Q: What does r2SCAN + Boltzmann transport with a constant mean free path give for Cu3Au-type Ir3Nb (r²SCAN geometry) (remark: this method missed its lab check; the bands' parts of the mean Hall coefficient nearly cancel, so unequal scattering could change even its sign)?
A: The low-field Hall coefficient R0 at T = 295 K is 0.733 ×10⁻¹⁰ m³/C.